Simulation summary

Task: estimate the MACE-MPA-0+D3(BJ) (machine-learned potential) result for Li$_2$MgCdP$_2$ [No. 115].
Answer: ΔE$_f$ -0.63 eV/atom